{"compound": "orthorhombic intermetallic AgAl", "space_group": "Cmmm, no. 65", "method": "DFT-PBE", "average DOS within approximately ±0.2 eV of the Fermi level [states/eV per atom]": 0.283, "⟨vF⟩ [10⁵ m/s]": 10.71}
{"compound": "tetragonal ordered Ge0.75Si0.25", "space_group": "P-4m2, no. 115", "system": "under uniaxial strain of +2% in the [001] direction", "method": "GFN1-xTB (tight binding)", "V/N [Å^3/atom]": 23.9}